Computed values

formula  space group  system  functional  remark  result
Al2S2Se quintuple layer of α-In2Se3 type (S-Al-Se-Al-S from the top)  -  relaxed from a polar starting structure with the fourfold-coordinated metal at the bottom and the sixfold-coordinated one on top  DFT (LDA)  not checked against measurements; another form is lower than the polar one  lattice parameter a 3.577 Å; thickness from atomic positions (z_max − z_min) 5.99 Å; middle anion height relative to the mean metal height, up positive 0.345 Å; OOP 2D polarization (positive when pointing up) -17.75 pC/m; electrostatic potential jump across the slab, top minus bottom vacuum -2.005 V
Nb4N3  I4/mmm  interstitial Au  DFT-r2SCAN  not checked against measurements  E_sol(Au) vs. bulk Au 5.25 eV
diffusion of C atoms along the Σ5 (310) symmetric tilt grain boundary ([001] tilt axis) in bcc W  -  -  RPBE  the same calculation in r2SCAN missed its lab check  E_m of interstitial C along [001] 1.79 eV; E_m of interstitial C along [1-30] 1.83 eV
amorphous SiO2 surface at a coverage of 4.1 F atoms per nm²  -  C atom (in C4H8O; bonded to 2 H and 2 C; one of 2 alike) of reacted butanal (inserted into a surface Si-O bond), at a coverage of 0.69/nm²  r²SCAN ΔSCF on r²SCAN+rVV10 geometries  not checked against measurements; one small patch, and a learned potential made the glass; the surface is metastable, as it has a lower form; other products may be lower  core-level C 1s binding-energy shift (relative to C bonded to 2 H and 2 C in gaseous butanal, a mean over 2 such atoms) -0.66 eV; initial-state part of the C 1s shift (relative to C bonded to 2 H and 2 C in gaseous butanal, a mean over 2 such atoms) 0.23 eV; final-state (screening) part of the C 1s shift (relative to C bonded to 2 H and 2 C in gaseous butanal, a mean over 2 such atoms) -0.89 eV
the reaction Ti(CH3)(NH2)Cp2* → Ti(NH2)Cp2* + CH3* on N/Ti-terminated TiN(100)  -  -  harmonic transition-state theory on optB88-vdW//rev-vdW-DF2  the same calculation in rev-vdW-DF2 missed its lab check on barriers; only an estimate, as no saddle converged  log10 k_fwd (s⁻¹) at 200 °C 8.9; log10 k_fwd (s⁻¹) at 300 °C 9.6; log10 k_fwd (s⁻¹) at 400 °C 10.1; log10 of the reverse rate coefficient in s⁻¹ per surface site at 300 °C, for unit coverages of the reacting species 3.0
amorphous InGaZnO4 with a surface OH density of 6.9 nm⁻²  -  band of the Mo-O stretch of O bonded to Mo (the higher in wavenumber of 2 such; one mode per cell) at the reacting site after the step O-H* + O-MoO2Cl* → (O)2MoO2* + HCl (earlier: MoO2Cl2 binds at O-H and loses Cl as HCl), in-plane cell area of 1.2 nm²  DFT-PBEsol  one small patch, and a learned potential made the glass; the product may have lower forms  average bond length for the stretching mode 1.695 Å
rutile (TiO2)  -  Rh dopant on a Ti site, charge +1, spin 1, about Cs symmetry, nucleus: O with 1 Rh at 1.82 Å and 2 Ti at 2.15 to 2.16 Å, 1.82 Å from the atom with the most spin  DFT-HSE06  -  ¹⁷O A-tensor eigenvalue of smallest magnitude -9.02 MHz; intermediate-magnitude principal value of the ¹⁷O hyperfine tensor 18.9 MHz; principal component of A(¹⁷O) with the largest absolute value -57.8 MHz; core spin-polarisation contribution to A_iso(¹⁷O) 29.6 MHz
MoN  Pnma  phosphorus trapped by the nitrogen vacancy, P coordinated by 6 Mo and 6 N  DFT-r2SCAN  -  minimum P-Mo distance 2.29 Å; minimum P-N distance 2.89 Å; distance from P to the nearest ideal N lattice site (vacant) 0.02 Å
HfO2  Pca21  Ta on Hf's site next to Zr on Hf's site, charge 0, spin 1/2, about C1 symmetry, nucleus: Hf with 7 O at 2.04 to 2.24 Å, 3.5 Å from the atom with the most spin  DFT-HSE06  hardly checked against measurements for such a metal; the electron may be partly the host's own; the isotropic part lacks core polarization  ¹⁷⁷Hf Fermi contact hyperfine interaction 7.86 MHz; axial part (A∥ − A_iso)/2 of the ¹⁷⁷Hf hyperfine tensor 0.26 MHz
initially bare Mo(110), then modified (added H: 10.7 per nm²)  -  recoil ejection of Mo from the surface, kick along the outward normal to the Mo atom, which has 10 Mo-Mo and 3 Mo-H bonds to the surface and lies 1.06 Å below the highest atom, 0.84 nm² cell at 0 K  r²SCAN+rVV10 on r²SCAN geometries  the same calculation in r2SCAN missed its lab check on differences between elements' cohesive energies  energy cost of removing a neutral molybdenum atom with all atomic positions fixed 8.37 eV
AlN(10-10) with NH2 and H coadsorbed one per site on all first-layer Al and N atoms respectively  -  band of the scissor of NH2 bonded to Al (mixed with the scissor of NH2 bonded to Hf; 4 modes per cell) at the reacting site before the step N-H* + N-Hf(NH2)3* → (N)2Hf(NH2)2* + NH3 (earlier: HfCl4 binds at N-H and loses Cl as HCl, then NH3 replaces the grafted group's Cl with NH2, releasing HCl (three times)), in-plane cell area of 0.9 nm²  r²SCAN+rVV10  -  band composition (share of the assigned motion) 75 %
amorphous In-Ga-Zn-O (In:Ga:Zn = 2:3:1)  -  Ga atom (bonded to 5 O at 1.83 to 2.20 Å), defect-free quenched configuration #8  LAK on r²SCAN geometries  such values missed their lab check; a learned potential made the glass; the sign means little, as η is near 1  ⁷¹Ga C_Q 13.6 MHz
ordered Mg0.75Cd0.25Te  P-43m  interstitial F, chemically ordered alloy  r²SCAN+rVV10 with HSE06 band edges + a polaron self-interaction correction  a lower state may be missing; spin-orbit coupling matters here, and is left out; a charge may not be stable; the host's gap may be too narrow  transition level ε(+/0) measured from the VBM 0.41 eV; transition level ε(+/0) measured down from the CBM 2.35 eV; transition level ε(0/−) measured from the VBM 0.50 eV; transition level ε(0/−) measured down from the CBM 2.25 eV
NbSi2  P6222  Ag diffusion via vacancies, substitutional on the Si site, paired with V_Si  DFT-r2SCAN  this method missed its lab check  Q at fixed vacancy concentration 0.74 eV
(0001) surface of α-Al2O3, hydroxylated with 15.3 bridging OH per nm²  -  reaction O-ZrCl3* + H2O → O-ZrCl2(OH)* + HCl (co-reactant's ligand exchange; following O-H* + ZrCl4 → O-ZrCl3* + HCl; the grafted Zr is bonded to one O and two OH of the surface), in-plane supercell area of 1.37 nm²  transition-state theory on rev-vdW-DF2//r²SCAN+rVV10  r2SCAN+rVV10 missed its lab check on barriers; the products lie above the transition state  log10 reaction rate (s⁻¹ per free site, from the gas, 1 Torr, 100 °C) 3.9; log10 reaction rate (s⁻¹ per free site, from the gas, 1 Torr, 200 °C) 3.8; log10 reaction rate (s⁻¹ per free site, from the gas, 1 Torr, 300 °C) 3.7; log10 reaction rate (s⁻¹ per free site, from the gas, 1 Torr, 400 °C) 3.7; base-10 logarithm of the forward reaction rate constant (s⁻¹) from the adsorbed complex at 100 °C 5.0; base-10 logarithm of the forward reaction rate constant (s⁻¹) from the adsorbed complex at 200 °C 6.8
Al(OH)2(H2O)–NHAl(OH)2(H2O) + H2O (aqueous Al–N cleavage, AlN cluster model)  -  3 extra explicit H2O, pure water, hydrolysis reaction  PBE0-D3(BJ)/SMD//B3LYP-D4  this method missed its lab check; includes the metal's uptake of water; the metal may hold too few waters; forms with a further bridge, which can be much lower, were left out  ΔG_TS relative to the free reactants for Al–N bond scission at 25 °C 39.9 kJ mol⁻¹